DFT results

* clean cobalt (0001) versus OH-terminated amorphous SiO$_2$ (4.1 OH/nm²), initial uptake of tricarbonyl(trimethylenemethane)ruthenium after the inhibitor acetylacetone (enol) (100 Pa; a full layer wherever it stays), partial pressure of the precursor: 10 Pa: transition-state theory on optB88-vdW//r²SCAN+rVV10 (no better than guessing on published processes) (remark: r2SCAN+rVV10 missed its lab check on sticking probabilities; first steps on ideal surfaces, not a film's selectivity; one patch of a glass that a learned potential made; the limits are for a further step that takes 1 s or no time; the reference surface relaxed to a lower form; the slab has a lower form; this approach missed its lab check on selectivity; uptake on Co(0001) is rough) lower limit of log10 of the uptake-rate ratio Co(0001)/SiO$_2$ at 150 °C -11.3, lower limit of log10 of the uptake-rate ratio Co(0001)/SiO$_2$ at 250 °C -11.9, lower limit of log10 of the uptake-rate ratio Co(0001)/SiO$_2$ at 350 °C -10.4, orders of magnitude by which uptake on Co(0001) is faster than on SiO$_2$ at 150 °C, upper limit -10.2, orders of magnitude by which uptake on Co(0001) is faster than on SiO$_2$ at 250 °C, upper limit -6.1, orders of magnitude by which uptake on Co(0001) is faster than on SiO$_2$ at 350 °C, upper limit -3.0
* O vacancy filled by one H in amorphous In-Ga-Zn oxide, In:Ga:Zn atomic ratio 3:1:2, average of 3 sites, each surrounded by 3 In + 1 Zn: HSE06 (remark: a learned potential made the glass; not checked against measurements; in r2SCAN it would probably ionise first at some sites) min. single-hop energy barrier for hydroxyl formation from H bound to metal, charge state +1 1.62 eV